{"formula": "Bi9VO16", "sg": "#81", "xc": "r2SCAN meta-GGA", "magnetization M [μ_B/atom]": 0.00}
{"formula": "ScAlSeS2", "sg": "#36", "xc": "HSE06 hybrid DFT", "calculated smallest direct gap [eV]": 2.66, "theoretical density [g/cm^3]": 2.87, "formation energy ΔE_cp relative to the most competing phases [meV/atom]": 24}
{"formula": "Zr2Fe3Ni", "sg": "#194", "xc": "r2SCAN meta-GGA", "incompressibility [GPa]": 143}
{"formula": "RhCdSn", "sg": "F-43m", "xc": "r2SCAN meta-GGA", "formation energy from the elements [eV atom⁻¹]": -0.27}
{"formula": "Al3H4F5", "sg": "#15", "xc": "HSE06 hybrid DFT", "calculated band gap [eV]": 3.81}
{"formula": "PdSbO4", "sg": "I41md", "xc": "r2SCAN meta-GGA", "site magnetic moment (max.) [μB]": 0.66, "saturation magnetisation μ_0M_s [T]": 0.17, "absolute value of the spin polarization at E_F [%]": 99, "FM stabilisation energy against the most favourable competing order [meV per magnetic atom]": 13}
{"formula": "PbSe2O5 (lead diselenite)", "sg": "#14", "xc": "HSE06 hybrid DFT", "calculated smallest direct gap [eV]": 4.46, "calculated E_g (with SOC) [eV]": 4.28}
{"formula": "NaHf4GaPb2N2", "sg": "#194", "xc": "r2SCAN meta-GGA", "shear modulus μ [GPa]": 51, "tensile modulus [GPa]": 130}